We ran HSE06 on a-Al2O3/a-InGa3Zn2O8 interface with a nearby oxygen vacancy (site in the amorphous InGa3Zn2O8 film, 4.9 Å off interface 1, bonds to 1 gallium, 1 indium and 1 zinc) (remark: one site in one model; the glass itself may hold the carrier; a lower structure may be missing; this method missed its lab check; includes rebonding) and found that its ΔQ (+2/0) is 9.6 amu^½ Å.
When aq. H2O2 oxidation of In(OH)2(H2O)-AsH2 (In-As bond, InAs cluster model) (reactants plus 3 explicit H2O, etchant conc. 1 M, multistep oxidative route) is calculated with r2SCAN-D4/SMD//B3LYP-D4 (remark: this method missed its lab check; includes the metal's uptake of water; the metal may hold too few waters), the Gibbs energy ΔG of the post-reactive complex relative to the reactants at infinite separation (25 °C) is -282.9 kJ mol⁻¹.
We ran CCSD(T)//ωB97X-D3(BJ) on the gas-phase dissociative electron attachment e⁻ + YCl3(CO) → YCl2(CO)⁻ + Cl (remark: not checked against measurements) and found that its 0 K thermochemical threshold energy is 3.89 eV.
When a 6-atom silver cluster supported on monolayer HfS2 in the 1T phase (most favorable adsorption geometry found, cluster unreacted with the surface) is calculated with HSE06+D3(BJ)//r2SCAN+rVV10 (remark: the same calculation in r2SCAN+rVV10 missed its lab check; the program warned about an electronic state), the cluster binding energy per atom vs. separated adatoms on the surface (positive = bound) is 0.50 eV, the binding energy per atom relative to free atoms (positive = bound) is 1.89 eV and the dissociation energy into adsorbed 4-atom and 2-atom clusters is 1.47 eV.
We ran PBEsol on the band of the N-H stretch of weakly hydrogen-bonded NH bonded to two Si (2 modes per cell) at the reacting site before the step Mo(CO)6 → Mo(CO)5* + CO on β-Si3N4(0001) surface terminated with 6.0 NH2 and 6.0 NH per nm² (cell covering 1.5 square nanometres) (remark: not checked against measurements; rough, from few k-points) and found that its IR band intensity per simulation cell (sum over both field directions parallel to the surface) is 870 km/mol.
When an O atom (bonded to 2 Ga and 1 Zn; 2.91 Å from the defect) at an O vacancy (charge 0; the missing O was bonded to 1 In, 1 Ga and 1 Zn; nearest metals Ga at 1.5 Å, Zn at 1.7 Å, In at 2.1 Å, Ga at 2.8 Å and Ga at 3.3 Å) in underdense amorphous InGaZnO4 of density 5.53 g/cm³ is calculated with HSE06 on r2SCAN geometries (remark: such values missed their lab check; a learned potential made the glass), the ¹⁷O C_Q is 5.96 MHz.
When an undercoordinated C atom with three Si neighbours near the interface of 4H-SiC/SiO2 on the polar faces of the 4H-SiC (0.8 Å into the 4H-SiC from interface 2, the C face, (000-1), of 4H-SiC against SiO2, total charge 0, reaction: C-H + H2O → C-OH + H2) is calculated with r2SCAN+rVV10 (remark: one path at one site in one model; not checked against measurements), the barrier height for the reverse reaction is 3.65 eV.
When the gas-phase bond fission of CoI(CO) yielding Co(CO) + I is calculated with CCSD(T)//ωB97X-D3(BJ) (remark: not checked against measurements), the bond dissociation energy (BDE) at 0 K is 3.40 eV.
When F replacing C (FC) in 3C-SiC (3C polytype, charge +2, spin 1/2, about C3v symmetry, nucleus: C with 4 Si at 1.87 to 1.89 Å, 3.57 Å from the atom with the most spin, mean of 3 alike) is calculated with DD-PBE0 on HSE06 geometries (remark: probably depends on the cell's size), the isotropic HFCC for ¹³C is 11.9 MHz, the anisotropic ¹³C HFC A_aniso (A∥ = A_iso + 2A_aniso) is 0.07 MHz and the Voronoi atomic spin population ρ is 0.002 electrons.
We ran PBEsol on r2SCAN+rVV10 geometries on strontium replacing hafnium paired with a vacancy of oxygen at the 180-degree domain wall on (010) in polar orthorhombic (Pca21) Hf0.5Zr0.5O2 (tetragonal pattern maintained, in-register polar layers, cation planes alternating along the c axis, defect charge 0, sites (0, 0, 0) and (0.25, -0.25, 0.25) in nonpolar parent coordinates, O site with CN = 3, DW area per defect 53 Å²) (remark: not checked against measurements; the defect partly reverses its neighbours; the defect changes its form as the wall passes; a layer can be half reversed, so the wall's places are only nominal; the wall slides freely from some places; a lower form on the path isn't counted) and found that its binding energy of the defect to the domain wall, positive for attraction is 0.424 eV.
When the reaction Si-Si + HF → Si-F + H-Si of one molecule with one Si-Si bond in silicon-rich a-SiN:H ([H] = 13 at.%, cell composition Si52N56H16) (at one 2.56 Å bond picked for a low transition state, with the attacked Si bonded to 1 H, 2 N and 1 Si, and the leaving Si to 1 N and 3 Si at angles of 89°, 118° and 126° to the bond) is calculated with r2SCAN+rVV10 (remark: not checked against measurements; the glass is a bond-switching model), the energy of the unreacted molecule adjacent to the bond vs. the isolated molecule and guest-free glass is -0.73 eV.
When O atom loss on electron ionization of gaseous MoO2HCl leaving a rearranged Mo(O)HCl⁺ cation and 2 free electrons is calculated with CCSD(T)//ωB97X-D3(BJ) (remark: not checked against measurements; a large triples correction), the 0 K thermochemical threshold energy is 15.08 eV.
We ran r2SCAN on HSE06 geometries on substitutional Al next to an interstitial Cr atom (Al_Si–Cr_i) in Si (defect charge 0, electron spin 5/2, point symmetry close to C_3v) and found that its total spin population on the Al atoms is 0.09 electrons, its total spin population on the Cr atoms is 3.73 electrons and its total spin population on the Si atoms is 1.18 electrons.
When an O atom (bonded to 2 Ga and 1 Zn at 1.84 to 1.97 Å) (the lower in coupling of 2 such) in a-InGaZnO (In:Ga:Zn = 1:1:2) (non-defective cell, melt-quench realization 5) is calculated with r²SCAN (remark: such values missed their lab check; a learned potential made the glass), the ¹⁷O C_Q is 4.11 MHz and the electric field gradient asymmetry parameter is 0.46.
We ran optB86b-vdW on r2SCAN geometries on Fe replacing Ni (FeNi) in NiSi in Pnma, #62 (remark: not checked against measurements) and found that its Fe impurity formation energy, referenced to bulk Fe and bulk Ni is 0.02 eV.
We ran r2SCAN+rVV10//rev-vdW-DF2 on CoCp(CO)2 adsorbed on Co/Si-terminated CoSi2(110) (remark: the same calculation in rev-vdW-DF2 missed its lab check) and found that its adsorbate binding energy (negative = attractive) is -2.11 eV and its formation energy w.r.t. Co(s) + CH4(g) + H2O(g) + H2(g) is 9.11 eV.